Computed values

Crystal & Symmetry & Case & Functional & Remark & Work function [eV] \\
\hline
monoclinic CuAl(110) surface & C2/m & outer planes as cut: Cu/Al/Cu/Cu at depths of 0.0/0.4/0.6/1.0 Å, axes: 12.1 × 4.1 × 6.9 Å & RPBE//rev-vdW-DF2 & not checked against measurements & 4.22 \\
Ta-alloyed Mo(110), with a top-layer Ta fraction of 0.25 & - & - & RPBE & the added element's arrangement is assumed & 4.47 \\